Simulation summary

Crystal, Case, Method, Remark, Isotropic part of the ⁷⁵As hyperfine interaction [MHz], Axial component T of the As-75 hyperfine tensor (A∥ = a_iso + 2T) [MHz]
ZB gallium(III) arsenide, "Pt-for-Ga substitution (PtGa), charge +1, spin 1, about Cs symmetry, nucleus: As with 4 Ga at 2.45 to 2.46 Å, 6.16 Å from the atom with the most spin, mean of 2 alike", DD-PBE0 on HSE06 geometries, the ground state is unsure; sensitive to the k-mesh; the isotropic part lacks core polarization, 20.4, 4.70